Q: What does r²SCAN give for neutral Cu on the Ni site in NiCu2Si (I-4m2) (32-atom cell, from the pure elements)?
A: The defect formation energy is 0.52 eV.